Calculated properties

r2SCAN+U run on GeV2O6 (space group P-1, triclinic) finished: formation energy = -2.2 eV/atom
r²SCAN run on gamma-SeO2 (space group Pmc21) finished: electronic permittivity by r2SCAN = 3.98
HSE06, with r2SCAN's spin-orbit correction run on YSbO4 (space group C2/c, monoclinic), wavelength: 193, thickness: 1000, diameter: 30, bias: 2, gap: HSE06, bands: semilocal finished: calculated band gap in the photodiode = 4.13 eV
r²SCAN run on NaGa3N3H (space group R3m) finished: lattice thermal conductivity along a at 300 K by the Boltzmann equation in r2SCAN = 47.33 W/(m K), lattice thermal conductivity along b at 300 K by the Boltzmann equation in r2SCAN = 47.33 W/(m K), lattice thermal conductivity along c at 300 K by the Boltzmann equation in r2SCAN = 6.41 W/(m K), free path beyond which half of the heat is carried at 300 K by the Boltzmann equation in r2SCAN = 50.5 nm, mean lattice thermal conductivity with one isotope of each element at 300 K by the Boltzmann equation in r2SCAN = 36.23 W/(m K), share of the heat-carrying phonons' scattering that is by four-phonon collisions at 300 K by the Boltzmann equation in r2SCAN = 9.4 %
r²SCAN run on (221) CaPd4As2 surface (space group P42/mnm, tetragonal) finished: surface energy = 1.1 J/m2
HSE06 run on Al4Si3O12 (space group I-42d) finished: calculated least direct gap = 7.71 eV
r2SCAN+U run on Cs4KNiO4 (space group Pbca, orthorhombic) finished: volume = 26 Å³/atom
r2SCAN with independent particles and HSE06's gap, at long wavelengths run on ZnSnO2 (space group Pca21, orthorhombic) finished: long-wave birefringence by independent particles = 0.035, long-wave refractive index by independent particles = 2.13
r²SCAN run on Ti4Si2N7 (space group P-3m1, trigonal) finished: least plasma energy over polarisations = 0.15 eV, ratio of the second-greatest to the greatest of the three principal plasma energies = 1, share of sunlight that a flat surface absorbs = 45 %, transmittance of daylight through a film 200 nm thick = 8 %, plasmonic quality −ε1/ε2 at 555 nm = 0.00, reflectance at 555 nm = 7 %
r²SCAN run on (12-32) TaNb6Al surface (space group R-3m, rhombohedral) finished: surface energy = 2.5 J/m2
r2SCAN+rVV10, without spin-orbit coupling, over all directions run on α-ZnAl2S4 finished: electron effective mass = 0.43 m_e
PBEsol run on BeGaAlTiO6 (space group Cm, monoclinic) finished: formation energy = -2.7 eV/atom